Relaxed structures from a DFT study of the reaction O-H* + O-VO(OiPr)2* → (O)2VO(OiPr)* + iPrOH (later ligand exchange; following O-H* + VO(OiPr)3 → O-VO(OiPr)2* + iPrOH; the grafted V is bonded to one O of the surface) on amorphous SiO2 with 4.1 OH per nm²

They can include metastable forms and reference structures, such as a clean host or a free molecule. Learned potentials proposed many of the starting structures, and made any amorphous part.

A slab (C6H25O63Si29V), relaxed in r2SCAN+rVV10 with the first 34 atoms held:
124
Lattice="12.0481 0 0 -0.1842 12.0409 0 0 0 27.5" pbc="T T F"
H 6.495 8.504 6
H 1.397 2.37 6.221
H 5.891 4.253 6.189
H 11.44 11.547 6.235
O 0.269 11.591 6.618
O 0.771 2.226 6.933
O 8.161 3.645 7.092
H 10.633 4.226 7.212
Si 6.606 3.958 7.436
Si 6.571 8.685 7.449
Si 0.771 0.764 7.654
O 7.192 10.182 7.743
H 2.94 4.14 7.884
Si 9.444 3.98 8.027
O 5.941 2.668 8.148
O 7.549 7.546 8.092
O 5.076 8.57 8.086
O 2.237 0.405 8.21
O 6.488 5.182 8.481
O 9.145 0.083 8.704
O 11.695 0.874 8.784
O 9.067 5.368 8.81
O 3.884 10.753 8.875
O 9.703 2.679 8.951
Si 7.654 6.183 8.968
Si 7.948 10.878 9
Si 3.326 0.06 9.347
Si 10.2 1.178 9.301
Si 4.285 9.267 9.312
O 8.806 9.659 9.647
O 2.968 8.441 9.835
O 6.863 11.426 10.101
O 5.329 9.28 10.562
O 2.308 11.819 10.685
Si 3.017 4.295 9.331
O 3.035 5.893 9.451
O 4.473 1.161 9.659
Si 5.368 2.511 9.672
O 4.383 3.74 9.991
O 1.804 3.613 10.166
O 7.32 6.419 10.536
Si 2.859 7.018 10.564
O 6.526 2.619 10.819
O 10.349 1.092 10.901
Si 9.203 9.468 11.21
O 1.409 6.783 11.252
O 10.695 9.987 11.468
O 11.726 3.27 11.562
O 4.134 7.028 11.58
Si 1.292 3.318 11.678
O 9.004 7.956 11.715
Si 7.112 11.483 11.705
O 9.04 3.177 11.776
Si 10.448 2.354 11.922
Si 4.962 8.402 11.911
O 7.967 0.855 12.04
Si 7.611 2.427 12.016
Si 7.659 7.081 11.965
Si 2.009 0.29 12.14
O 8.182 10.352 12.098
O 1.96 1.926 12.218
O 0.326 11.805 12.364
O 6.406 7.989 12.495
O 1.675 4.587 12.654
Si 1.163 6.14 12.723
O 5.872 11.312 12.731
O 3.97 9.26 12.847
Si 11.428 10.577 12.782
O 7.947 6.039 13.164
O 11.693 6.197 13.3
O 0.264 9.334 13.316
O 2.763 11.629 13.266
O 10.704 1.811 13.409
O 7.146 2.743 13.536
O 1.957 7.185 13.696
O 10.334 11.188 13.829
Si 3.372 10.284 13.952
Si 1.175 8.476 14.347
Si 5.962 11.262 14.383
Si 10.318 0.651 14.471
H 8.021 10.39 14.535
H 3.097 3.409 14.562
Si 8.264 6.426 14.722
O 8.763 0.909 14.832
Si 11.217 6.623 14.818
O 9.71 7.175 14.762
Si 7.408 1.824 14.883
H 4.802 3.716 14.919
O 2.292 9.502 14.881
O 7.129 10.233 14.866
O 4.575 10.674 14.938
O 6.24 0.713 14.959
H 3.529 5.825 15.043
H 7.013 8.261 15.161
C 3.795 3.713 15.341
O 7.113 7.323 15.389
O 0.138 7.806 15.397
O 8.418 5.062 15.605
O 0.716 2.954 15.669
O 11.264 0.736 15.767
H 11.884 1.49 15.783
O 11.296 5.321 15.78
H 9.33 4.905 15.898
C 3.484 5.098 15.861
H 3.77 2.976 16.147
H 7.596 3.669 16.071
O 7.316 2.74 16.19
O 2.12 5.183 16.347
V 0.624 4.335 16.462
H 5.418 5.584 16.639
C 4.388 5.535 16.994
H 10.055 2.801 17.156
H 4.106 6.525 17.354
H 4.332 4.824 17.82
O 0.242 3.959 18.118
H 0.043 1.92 18.234
C 10.152 2.848 18.242
H 9.617 1.988 18.646
H 9.674 3.759 18.608
C 11.608 2.807 18.661
C 11.799 2.836 20.162
H 0.809 2.84 20.418
H 11.335 1.955 20.608
H 11.332 3.727 20.585

A slab (C6H25O63Si29V), relaxed in r2SCAN+rVV10 with the first 34 atoms held:
124
Lattice="12.0481 0 0 -0.1842 12.0409 0 0 0 27.5" pbc="T T F"
H 6.495 8.504 6
H 1.397 2.37 6.221
H 5.891 4.253 6.189
H 11.44 11.547 6.235
O 0.269 11.591 6.618
O 0.771 2.226 6.933
O 8.161 3.645 7.092
H 10.633 4.226 7.212
Si 6.606 3.958 7.436
Si 6.571 8.685 7.449
Si 0.771 0.764 7.654
O 7.192 10.182 7.743
H 2.94 4.14 7.884
Si 9.444 3.98 8.027
O 5.941 2.668 8.148
O 7.549 7.546 8.092
O 5.076 8.57 8.086
O 2.237 0.405 8.21
O 6.488 5.182 8.481
O 9.145 0.083 8.704
O 11.695 0.874 8.784
O 9.067 5.368 8.81
O 3.884 10.753 8.875
O 9.703 2.679 8.951
Si 7.654 6.183 8.968
Si 7.948 10.878 9
Si 3.326 0.06 9.347
Si 10.2 1.178 9.301
Si 4.285 9.267 9.312
O 8.806 9.659 9.647
O 2.968 8.441 9.835
O 6.863 11.426 10.101
O 5.329 9.28 10.562
O 2.308 11.819 10.685
Si 3.022 4.296 9.328
O 3.043 5.893 9.446
O 4.473 1.161 9.659
Si 5.369 2.51 9.67
O 4.384 3.739 9.993
O 1.805 3.613 10.156
O 7.312 6.42 10.534
Si 2.863 7.016 10.561
O 6.529 2.615 10.813
O 10.341 1.088 10.902
O 1.414 6.773 11.247
Si 9.197 9.467 11.214
O 11.718 3.267 11.536
O 10.685 9.984 11.492
O 4.136 7.029 11.579
Si 1.283 3.313 11.662
O 8.996 7.953 11.712
Si 7.107 11.485 11.706
O 9.039 3.174 11.782
Si 10.447 2.352 11.921
Si 4.959 8.404 11.912
Si 7.607 2.429 12.016
Si 7.649 7.082 11.962
Si 2.002 0.282 12.139
O 7.959 0.855 12.052
O 8.176 10.352 12.1
O 1.944 1.92 12.209
O 0.324 11.789 12.362
O 6.404 7.997 12.496
O 1.657 4.574 12.649
Si 1.158 6.133 12.716
O 5.863 11.312 12.727
O 3.965 9.261 12.848
Si 11.417 10.578 12.805
O 7.926 6.04 13.162
O 11.678 6.204 13.265
O 2.753 11.625 13.271
O 10.726 1.826 13.411
O 0.233 9.329 13.361
O 7.127 2.76 13.527
O 1.949 7.173 13.695
O 10.338 11.218 13.85
Si 3.363 10.278 13.957
H 3.585 4.73 14.402
Si 1.167 8.455 14.36
Si 5.956 11.268 14.378
Si 10.327 0.682 14.491
H 8.017 10.394 14.529
Si 8.241 6.437 14.718
O 9.689 7.191 14.731
O 8.776 0.985 14.846
H 2.23 2.589 14.764
Si 11.188 6.613 14.778
Si 7.394 1.854 14.88
O 2.287 9.486 14.884
O 7.124 10.243 14.865
O 4.567 10.685 14.937
O 6.245 0.72 14.951
H 7 8.273 15.165
H 4.964 4.097 15.317
C 4.013 4.626 15.4
O 7.102 7.337 15.398
O 0.137 7.75 15.404
H 3.634 1.889 15.586
O 8.401 5.08 15.611
C 2.723 2.474 15.732
O 11.201 5.268 15.687
O 11.296 0.704 15.767
H 9.333 4.854 15.77
H 4.203 5.618 15.811
H 7.549 3.698 16.075
O 7.253 2.773 16.182
H 11.409 1.512 16.296
C 3.086 3.83 16.297
H 2.063 1.923 16.402
O 1.899 4.629 16.516
V 0.229 4.534 16.951
O 11.78 3.03 17.133
H 3.539 3.718 17.288
H 9.532 6.442 18.047
O -0.033 5.447 18.406
H 9.679 3.996 18.718
H 10.647 7.622 18.765
C 10.072 6.717 18.957
C 10.981 5.583 19.395
C 10.243 4.28 19.61
H 9.336 6.926 19.735
H 10.93 3.47 19.854
H 11.511 5.865 20.312
H 9.537 4.396 20.434

A slab (C6H25O63Si29V), relaxed in r2SCAN+rVV10 with the first 34 atoms held:
124
Lattice="12.0481 0 0 -0.1842 12.0409 0 0 0 27.5" pbc="T T F"
H 6.495 8.504 6
H 1.397 2.37 6.221
H 5.891 4.253 6.189
H 11.44 11.547 6.235
O 0.269 11.591 6.618
O 0.771 2.226 6.933
O 8.161 3.645 7.092
H 10.633 4.226 7.212
Si 6.606 3.958 7.436
Si 6.571 8.685 7.449
Si 0.771 0.764 7.654
O 7.192 10.182 7.743
H 2.94 4.14 7.884
Si 9.444 3.98 8.027
O 5.941 2.668 8.148
O 7.549 7.546 8.092
O 5.076 8.57 8.086
O 2.237 0.405 8.21
O 6.488 5.182 8.481
O 9.145 0.083 8.704
O 11.695 0.874 8.784
O 9.067 5.368 8.81
O 3.884 10.753 8.875
O 9.703 2.679 8.951
Si 7.654 6.183 8.968
Si 7.948 10.878 9
Si 3.326 0.06 9.347
Si 10.2 1.178 9.301
Si 4.285 9.267 9.312
O 8.806 9.659 9.647
O 2.968 8.441 9.835
O 6.863 11.426 10.101
O 5.329 9.28 10.562
O 2.308 11.819 10.685
Si 3.021 4.297 9.329
O 3.037 5.893 9.452
O 4.473 1.162 9.66
Si 5.368 2.511 9.671
O 4.384 3.741 9.992
O 1.804 3.61 10.155
O 7.313 6.42 10.534
Si 2.86 7.018 10.566
O 6.528 2.616 10.815
O 10.343 1.088 10.902
Si 9.199 9.467 11.212
O 1.413 6.777 11.258
O 11.718 3.27 11.538
O 10.689 9.982 11.488
O 4.136 7.03 11.581
Si 1.283 3.313 11.661
O 8.999 7.953 11.712
Si 7.109 11.485 11.706
O 9.039 3.174 11.782
Si 10.448 2.352 11.921
Si 4.96 8.405 11.913
Si 7.607 2.429 12.017
Si 7.651 7.082 11.962
Si 2.003 0.282 12.139
O 7.961 0.856 12.052
O 8.179 10.353 12.099
O 1.943 1.919 12.208
O 0.327 11.786 12.365
O 6.407 7.999 12.494
O 1.662 4.573 12.649
Si 1.163 6.131 12.727
O 5.866 11.313 12.728
O 3.967 9.263 12.849
Si 11.419 10.574 12.803
O 7.929 6.041 13.161
O 11.686 6.191 13.289
O 2.758 11.629 13.27
O 10.729 1.823 13.41
O 0.235 9.324 13.358
O 7.13 2.759 13.529
O 1.954 7.174 13.704
O 10.335 11.213 13.844
Si 3.367 10.282 13.956
H 3.641 4.703 14.295
Si 1.17 8.458 14.363
Si 5.96 11.269 14.379
Si 10.332 0.676 14.487
H 8.022 10.396 14.529
H 2.334 2.549 14.705
Si 8.242 6.44 14.717
O 9.693 7.191 14.735
O 8.784 0.984 14.849
Si 11.192 6.616 14.797
Si 7.402 1.853 14.882
O 2.287 9.494 14.884
O 7.129 10.244 14.863
O 4.571 10.687 14.938
O 6.253 0.719 14.953
H 5.024 4.124 15.238
H 7.005 8.282 15.154
C 4.062 4.638 15.299
O 7.102 7.346 15.387
O 0.141 7.76 15.411
H 3.735 1.897 15.569
O 8.396 5.082 15.609
C 2.813 2.471 15.683
O 11.203 5.29 15.733
H 4.229 5.644 15.683
O 11.307 0.687 15.758
H 9.323 4.887 15.826
H 7.555 3.7 16.072
O 7.262 2.773 16.183
C 3.144 3.85 16.211
H 11.45 1.499 16.274
H 2.151 1.929 16.359
O 1.937 4.63 16.4
V 0.294 4.521 16.919
O 11.871 3.007 17.095
H 3.592 3.775 17.208
O 0.119 5.352 18.439
H 9.722 4.105 18.522
H 9.574 5.878 18.508
C 9.863 5.016 19.109
C 11.305 5.134 19.571
H 11.692 3.023 19.741
H 9.199 4.965 19.973
H 11.426 6.04 20.175
C 11.783 3.925 20.349
H 0.775 4.048 20.649
H 11.175 3.799 21.246

A slab (C6H25O63Si29V), relaxed in r2SCAN+rVV10 with the first 34 atoms held:
124
Lattice="12.0481 0 0 -0.1842 12.0409 0 0 0 27.5" pbc="T T F"
H 6.495 8.504 6
H 1.397 2.37 6.221
H 5.891 4.253 6.189
H 11.44 11.547 6.236
O 0.269 11.59 6.618
O 0.771 2.226 6.933
O 8.161 3.645 7.092
H 10.634 4.226 7.212
Si 6.606 3.958 7.436
Si 6.571 8.685 7.449
Si 0.771 0.764 7.654
O 7.192 10.182 7.744
H 2.94 4.14 7.884
Si 9.444 3.98 8.027
O 5.941 2.668 8.148
O 7.549 7.546 8.092
O 5.076 8.57 8.086
O 2.237 0.405 8.21
O 6.488 5.182 8.481
O 9.145 0.083 8.704
O 11.695 0.874 8.784
O 9.067 5.368 8.81
O 3.884 10.753 8.875
O 9.703 2.679 8.951
Si 7.654 6.183 8.968
Si 7.948 10.878 9
Si 3.326 0.06 9.346
Si 10.2 1.178 9.301
Si 4.285 9.267 9.312
O 8.806 9.659 9.647
O 2.968 8.441 9.835
O 6.863 11.426 10.101
O 5.329 9.28 10.562
O 2.308 11.819 10.685
Si 3.011 4.293 9.333
O 3.01 5.889 9.469
O 4.473 1.163 9.662
Si 5.367 2.514 9.671
O 4.38 3.743 9.99
O 1.8 3.594 10.158
O 7.315 6.419 10.535
Si 2.852 7.022 10.577
O 6.528 2.624 10.816
O 10.351 1.09 10.901
Si 9.204 9.465 11.209
O 1.412 6.799 11.29
O 10.701 9.969 11.465
O 11.726 3.267 11.57
O 4.135 7.033 11.583
Si 1.292 3.314 11.674
O 9 7.953 11.711
Si 7.116 11.486 11.704
O 9.048 3.173 11.787
Si 10.452 2.344 11.931
Si 4.962 8.406 11.913
O 7.968 0.858 12.036
Si 7.613 2.431 12.013
Si 7.653 7.082 11.963
Si 2.008 0.284 12.138
O 8.19 10.357 12.098
O 1.954 1.92 12.219
O 0.332 11.786 12.358
O 6.408 8.001 12.493
O 1.691 4.578 12.644
O 5.877 11.32 12.734
Si 1.177 6.128 12.752
O 3.971 9.268 12.849
Si 11.442 10.553 12.776
O 7.932 6.044 13.165
O 11.707 6.174 13.335
O 0.279 9.31 13.309
O 2.765 11.637 13.272
O 10.718 1.791 13.415
O 7.14 2.748 13.53
O 1.972 7.162 13.739
O 10.354 11.169 13.825
Si 3.373 10.289 13.956
Si 1.185 8.465 14.359
Si 5.964 11.275 14.385
Si 10.322 0.624 14.469
H 2.783 2.696 14.481
H 8.021 10.392 14.529
Si 8.247 6.457 14.718
O 9.695 7.21 14.728
O 8.768 0.918 14.819
Si 11.197 6.645 14.828
Si 7.416 1.836 14.876
O 2.292 9.508 14.885
O 7.13 10.247 14.871
O 4.574 10.692 14.941
O 6.243 0.726 14.966
H 3.351 4.984 15.226
H 7.01 8.301 15.156
O 7.105 7.363 15.381
O 0.134 7.811 15.408
C 2.633 2.97 15.529
O 1.24 3.358 15.588
O 8.4 5.1 15.613
O 11.267 0.637 15.766
H 4.569 3.834 15.8
O 11.195 5.365 15.814
C 3.524 4.137 15.892
H 9.32 4.935 15.875
H 7.601 3.691 16.049
H 2.119 0.968 16.146
O 7.347 2.755 16.184
H 3.842 1.371 16.289
H 11.227 1.437 16.324
C 2.828 1.754 16.412
V 0.127 4.111 16.676
H 3.348 4.451 16.922
O 11.003 2.898 17.218
H 2.683 2.023 17.462
O 0.882 4.73 17.913
H 9.619 1.857 18.249
H 9.007 4.249 18.348
C 10.388 2.597 18.496
H 11.877 1.107 18.96
C 9.737 3.845 19.052
H 10.491 4.605 19.269
C 11.427 1.991 19.415
H 0.163 2.72 19.63
H 9.213 3.607 19.979
H 10.963 1.695 20.356

A slab (C6H25O63Si29V), relaxed in r2SCAN+rVV10 with the first 34 atoms held:
124
Lattice="12.0481 0 0 -0.1842 12.0409 0 0 0 27.5" pbc="T T F"
H 6.495 8.504 6
H 1.397 2.37 6.221
H 5.891 4.253 6.189
H 11.44 11.547 6.236
O 0.269 11.59 6.618
O 0.771 2.226 6.933
O 8.161 3.645 7.092
H 10.634 4.226 7.212
Si 6.606 3.958 7.436
Si 6.571 8.685 7.449
Si 0.771 0.764 7.654
O 7.192 10.182 7.744
H 2.94 4.14 7.884
Si 9.444 3.98 8.027
O 5.941 2.668 8.148
O 7.549 7.546 8.092
O 5.076 8.57 8.086
O 2.237 0.405 8.21
O 6.488 5.182 8.481
O 9.145 0.083 8.704
O 11.695 0.874 8.784
O 9.067 5.368 8.81
O 3.884 10.753 8.875
O 9.703 2.679 8.951
Si 7.654 6.183 8.968
Si 7.948 10.878 9
Si 3.326 0.06 9.346
Si 10.2 1.178 9.301
Si 4.285 9.267 9.312
O 8.806 9.659 9.647
O 2.968 8.441 9.835
O 6.863 11.426 10.101
O 5.329 9.28 10.562
O 2.308 11.819 10.685
Si 3.01 4.294 9.333
O 3.009 5.889 9.469
O 4.473 1.163 9.662
Si 5.367 2.515 9.671
O 4.379 3.743 9.99
O 1.799 3.595 10.16
O 7.316 6.42 10.535
Si 2.852 7.023 10.578
O 6.527 2.625 10.817
O 10.352 1.09 10.901
Si 9.205 9.465 11.209
O 1.413 6.798 11.293
O 10.702 9.969 11.461
O 11.726 3.267 11.574
O 4.136 7.034 11.583
Si 1.292 3.315 11.676
O 9.001 7.954 11.712
Si 7.117 11.486 11.704
O 9.049 3.174 11.787
Si 10.453 2.343 11.932
Si 4.962 8.407 11.913
O 7.969 0.859 12.033
Si 7.614 2.431 12.013
Si 7.653 7.083 11.963
Si 2.009 0.285 12.138
O 8.191 10.359 12.098
O 1.956 1.92 12.22
O 0.332 11.788 12.357
O 6.408 8.001 12.493
O 1.692 4.578 12.648
O 5.879 11.321 12.735
Si 1.178 6.128 12.756
O 3.971 9.27 12.849
Si 11.445 10.552 12.771
O 7.932 6.045 13.165
O 11.708 6.175 13.34
O 0.286 9.31 13.3
O 2.766 11.639 13.271
O 10.716 1.788 13.415
O 7.141 2.746 13.531
O 1.973 7.162 13.743
O 10.356 11.163 13.823
Si 3.374 10.291 13.956
Si 1.187 8.468 14.357
Si 5.964 11.275 14.386
Si 10.321 0.617 14.467
H 2.752 2.668 14.507
H 8.019 10.387 14.525
Si 8.247 6.457 14.718
O 9.694 7.213 14.728
O 8.766 0.909 14.815
Si 11.197 6.651 14.83
Si 7.418 1.833 14.875
O 2.291 9.512 14.884
O 7.129 10.246 14.871
O 4.574 10.692 14.941
O 6.242 0.727 14.968
H 7.008 8.299 15.16
H 3.341 4.944 15.262
O 7.105 7.36 15.384
O 0.132 7.821 15.406
C 2.599 2.938 15.556
O 1.209 3.339 15.61
O 8.403 5.098 15.611
O 11.264 0.631 15.766
H 4.541 3.781 15.848
O 11.197 5.377 15.823
C 3.498 4.095 15.929
H 9.322 4.937 15.879
H 7.609 3.688 16.048
H 2.066 0.936 16.159
O 7.357 2.751 16.184
H 3.791 1.325 16.31
H 11.212 1.432 16.32
C 2.779 1.715 16.433
V 0.092 4.099 16.687
H 3.315 4.411 16.958
O 10.932 2.904 17.189
H 2.632 1.978 17.484
O 0.834 4.691 17.946
H 9.469 1.911 18.154
C 10.28 2.588 18.444
H 9.011 4.333 18.357
H 11.661 0.984 18.859
C 9.7 3.848 19.05
C 11.267 1.877 19.345
H 10.496 4.546 19.317
H 0.047 2.543 19.596
H 9.145 3.599 19.955
H 10.774 1.575 20.27

A slab (C3H17O62Si29V), relaxed in r2SCAN+rVV10 with the first 34 atoms held:
112
Lattice="12.0481 0 0 -0.1842 12.0409 0 0 0 27.5" pbc="T T F"
H 6.495 8.504 6
H 1.397 2.37 6.221
H 5.891 4.253 6.189
H 11.44 11.547 6.236
O 0.269 11.59 6.618
O 0.771 2.226 6.933
O 8.161 3.645 7.092
H 10.634 4.226 7.212
Si 6.606 3.958 7.436
Si 6.571 8.685 7.449
Si 0.771 0.764 7.654
O 7.192 10.182 7.744
H 2.94 4.14 7.884
Si 9.444 3.98 8.027
O 5.941 2.668 8.148
O 7.549 7.546 8.092
O 5.076 8.57 8.086
O 2.237 0.405 8.21
O 6.488 5.182 8.481
O 9.145 0.083 8.704
O 11.695 0.874 8.784
O 9.067 5.368 8.81
O 3.884 10.753 8.875
O 9.703 2.679 8.951
Si 7.654 6.183 8.968
Si 7.948 10.878 9
Si 3.326 0.06 9.346
Si 10.2 1.178 9.301
Si 4.285 9.267 9.312
O 8.806 9.659 9.647
O 2.968 8.441 9.835
O 6.863 11.426 10.101
O 5.329 9.28 10.562
O 2.308 11.819 10.685
Si 3.021 4.286 9.314
O 3.035 5.884 9.417
O 4.466 1.164 9.655
Si 5.355 2.514 9.66
O 4.383 3.748 9.99
O 1.811 3.549 10.101
O 7.327 6.415 10.537
Si 2.848 7.005 10.531
O 6.51 2.61 10.795
O 10.338 1.116 10.902
O 1.372 6.755 11.161
Si 9.16 9.5 11.25
O 11.725 3.313 11.476
Si 1.296 3.295 11.617
O 4.118 7.008 11.554
O 8.994 3.219 11.697
O 8.985 7.975 11.724
O 10.588 10.08 11.695
Si 7.063 11.505 11.709
Si 10.42 2.438 11.842
Si 4.947 8.38 11.899
Si 7.585 2.449 11.992
Si 7.653 7.076 11.97
Si 1.99 0.253 12.145
O 7.932 0.872 12.062
O 8.099 10.353 12.117
O 1.914 1.892 12.192
O 0.328 11.747 12.422
O 1.748 4.572 12.545
O 6.384 7.963 12.494
Si 1.161 6.099 12.632
O 5.798 11.335 12.704
O 3.952 9.227 12.841
Si 11.355 10.653 13.004
O 7.959 6.04 13.167
O 11.707 6.03 13.234
O 2.736 11.581 13.275
O 10.651 1.987 13.356
O 7.088 2.818 13.487
O 1.903 7.213 13.563
O 0.024 9.34 13.637
Si 3.326 10.217 13.957
O 10.446 11.476 14.114
H 3.245 2.75 14.335
Si 1.091 8.369 14.402
Si 5.888 11.293 14.355
Si 10.269 0.986 14.558
Si 8.277 6.402 14.732
H 7.999 10.648 14.732
Si 11.27 6.28 14.801
O 9.806 6.941 14.82
O 6.147 0.762 14.881
O 8.686 1.095 14.86
Si 7.268 1.922 14.857
O 2.243 9.411 14.869
O 7.098 10.335 14.87
O 4.53 10.651 14.928
O 1.386 3.04 15.048
H 3.091 5.091 15.127
H 7.133 8.351 15.088
C 2.811 2.956 15.319
O 0.227 7.43 15.426
O 7.23 7.43 15.369
O 11.242 4.834 15.556
O 8.251 5.039 15.633
O 11.074 1.635 15.811
C 3.3 4.29 15.838
H 2.668 0.874 15.866
V 11.996 3.199 15.975
H 4.38 4.239 15.993
H 9.131 4.805 15.958
H 7.32 3.736 16.095
O 7.01 2.811 16.157
C 3.08 1.803 16.262
H 4.157 1.679 16.378
H 2.828 4.522 16.795
H 2.642 1.999 17.242
O 0.377 3.285 17.479

A slab (C3H17O62Si29V), relaxed in r2SCAN+rVV10 with the first 34 atoms held:
112
Lattice="12.0481 0 0 -0.1842 12.0409 0 0 0 27.5" pbc="T T F"
H 6.495 8.504 6
H 1.397 2.37 6.221
H 5.891 4.253 6.189
H 11.44 11.547 6.236
O 0.269 11.59 6.618
O 0.771 2.226 6.933
O 8.161 3.645 7.092
H 10.634 4.226 7.212
Si 6.606 3.958 7.436
Si 6.571 8.685 7.449
Si 0.771 0.764 7.654
O 7.192 10.182 7.744
H 2.94 4.14 7.884
Si 9.444 3.98 8.027
O 5.941 2.668 8.148
O 7.549 7.546 8.092
O 5.076 8.57 8.086
O 2.237 0.405 8.21
O 6.488 5.182 8.481
O 9.145 0.083 8.704
O 11.695 0.874 8.784
O 9.067 5.368 8.81
O 3.884 10.753 8.875
O 9.703 2.679 8.951
Si 7.654 6.183 8.968
Si 7.948 10.878 9
Si 3.326 0.06 9.346
Si 10.2 1.178 9.301
Si 4.285 9.267 9.312
O 8.806 9.659 9.647
O 2.968 8.441 9.835
O 6.863 11.426 10.101
O 5.329 9.28 10.562
O 2.308 11.819 10.685
Si 3.023 4.287 9.315
O 3.027 5.884 9.423
O 4.465 1.166 9.655
Si 5.356 2.514 9.662
O 4.389 3.753 9.989
O 1.819 3.543 10.103
O 7.325 6.413 10.537
Si 2.844 7.007 10.535
O 6.508 2.607 10.802
O 10.332 1.109 10.901
O 1.37 6.762 11.171
Si 9.158 9.498 11.25
O 11.72 3.308 11.451
Si 1.289 3.291 11.614
O 4.117 7.009 11.555
O 8.993 3.217 11.697
O 8.985 7.972 11.722
O 10.585 10.077 11.697
Si 7.062 11.504 11.709
Si 10.419 2.435 11.834
Si 4.948 8.379 11.9
Si 7.585 2.446 11.998
Si 7.652 7.075 11.969
Si 1.988 0.254 12.144
O 7.933 0.869 12.067
O 8.097 10.35 12.117
O 1.906 1.893 12.202
O 0.326 11.745 12.409
O 6.385 7.964 12.492
O 1.713 4.568 12.551
Si 1.148 6.1 12.638
O 5.798 11.337 12.706
O 3.956 9.224 12.847
Si 11.361 10.651 13.001
O 7.952 6.04 13.168
O 11.689 6.049 13.235
O 10.669 1.987 13.345
O 2.731 11.573 13.271
O 7.101 2.814 13.498
O 1.9 7.201 13.578
O 0.035 9.339 13.627
Si 3.327 10.215 13.959
H 3.827 3.356 14.072
O 10.465 11.477 14.118
Si 1.093 8.368 14.405
Si 5.893 11.291 14.357
Si 10.299 0.992 14.555
Si 8.262 6.412 14.733
H 8 10.622 14.727
Si 11.247 6.304 14.799
O 9.785 6.97 14.816
O 6.178 0.754 14.893
O 8.718 1.1 14.866
Si 7.295 1.916 14.865
H 3.435 4.902 14.851
O 2.248 9.406 14.874
O 7.096 10.318 14.867
O 4.529 10.661 14.929
C 3.752 3.874 15.03
H 7.109 8.352 15.09
H 3.211 1.168 15.24
O 1.473 3.182 15.348
O 0.213 7.442 15.429
O 7.202 7.429 15.366
H 4.739 3.889 15.495
O 11.202 4.858 15.556
O 8.25 5.053 15.64
O 11.123 1.647 15.793
H 9.139 4.824 15.946
C 2.796 3.151 15.953
V 11.955 3.249 16.058
H 7.354 3.731 16.103
C 3.169 1.705 16.189
O 7.055 2.803 16.171
H 4.157 1.655 16.648
H 2.449 1.218 16.848
H 2.705 3.682 16.906
O 0.171 3.343 17.598

A slab (C3H17O62Si29V), relaxed in r2SCAN+rVV10 with the first 34 atoms held:
112
Lattice="12.0481 0 0 -0.1842 12.0409 0 0 0 27.5" pbc="T T F"
H 6.495 8.504 6
H 1.397 2.37 6.221
H 5.891 4.253 6.189
H 11.44 11.547 6.236
O 0.269 11.59 6.618
O 0.771 2.226 6.933
O 8.161 3.645 7.092
H 10.634 4.226 7.212
Si 6.606 3.958 7.436
Si 6.571 8.685 7.449
Si 0.771 0.764 7.654
O 7.192 10.182 7.744
H 2.94 4.14 7.884
Si 9.444 3.98 8.027
O 5.941 2.668 8.148
O 7.549 7.546 8.092
O 5.076 8.57 8.086
O 2.237 0.405 8.21
O 6.488 5.182 8.481
O 9.145 0.083 8.704
O 11.695 0.874 8.784
O 9.067 5.368 8.81
O 3.884 10.753 8.875
O 9.703 2.679 8.951
Si 7.654 6.183 8.968
Si 7.948 10.878 9
Si 3.326 0.06 9.346
Si 10.2 1.178 9.301
Si 4.285 9.267 9.312
O 8.806 9.659 9.647
O 2.968 8.441 9.835
O 6.863 11.426 10.101
O 5.329 9.28 10.562
O 2.308 11.819 10.685
Si 3.027 4.289 9.315
O 3.033 5.886 9.422
O 4.464 1.166 9.655
Si 5.358 2.514 9.661
O 4.392 3.754 9.988
O 1.823 3.549 10.107
O 7.324 6.414 10.536
Si 2.845 7.006 10.536
O 6.511 2.604 10.799
O 10.333 1.111 10.901
O 1.372 6.753 11.174
Si 9.159 9.497 11.249
O 11.721 3.314 11.446
Si 1.29 3.294 11.616
O 4.116 7.011 11.559
O 8.994 3.216 11.703
O 8.985 7.971 11.72
O 10.585 10.078 11.696
Si 7.064 11.502 11.709
Si 10.424 2.438 11.834
Si 4.946 8.382 11.901
Si 7.586 2.443 11.997
Si 7.651 7.076 11.968
Si 1.99 0.255 12.145
O 7.936 0.867 12.066
O 8.098 10.349 12.117
O 1.904 1.894 12.202
O 0.328 11.745 12.405
O 6.385 7.966 12.491
O 1.715 4.565 12.562
Si 1.149 6.099 12.644
O 5.801 11.332 12.706
O 3.955 9.227 12.847
Si 11.361 10.655 12.999
O 7.947 6.04 13.167
O 11.69 6.046 13.241
O 10.685 1.99 13.342
O 2.732 11.576 13.273
O 7.092 2.808 13.495
O 1.896 7.207 13.578
O 0.033 9.342 13.628
Si 3.327 10.219 13.961
O 10.469 11.482 14.117
Si 1.09 8.373 14.406
Si 5.902 11.276 14.357
H 3.615 4.533 14.488
Si 10.311 0.999 14.554
H 3.697 2 14.674
Si 8.254 6.418 14.731
H 8.004 10.58 14.701
Si 11.235 6.315 14.8
O 9.775 6.986 14.807
O 6.211 0.731 14.901
O 8.734 1.119 14.865
Si 7.302 1.915 14.863
O 2.247 9.41 14.875
O 7.098 10.289 14.857
O 4.532 10.659 14.93
H 7.098 8.356 15.09
O 1.457 3.256 15.438
O 0.208 7.447 15.43
O 7.188 7.43 15.362
C 3.45 4.593 15.565
O 11.168 4.875 15.568
O 8.244 5.061 15.64
C 3.513 2.074 15.747
O 11.134 1.652 15.792
H 2.861 5.484 15.786
H 9.134 4.833 15.945
H 2.959 1.192 16.073
C 2.761 3.342 16.068
V 11.917 3.272 16.093
H 7.338 3.737 16.091
H 4.418 4.689 16.061
O 7.045 2.807 16.163
H 4.475 2.088 16.258
H 2.572 3.417 17.145
O 0.081 3.368 17.642
